DFT results

When a (0 1 0)-oriented surface of niobium diphosphide (NbP$_{2}$) (C2/m) (4.9 Å thin film) is calculated with hybrid DFT (HSE06) (remark: doubtful: it includes the strain energy of another functional's geometry), the surface formation energy is 2.07 J/m².